r²SCAN run on MnNiRhIn intermetallic (#216), (111) face finished: surface energy σ = 1.8 J/m²
r²SCAN run on BaNb4O6 (barium niobium oxide) (#123), (100) face finished: surface energy σ = 1.4 J/m²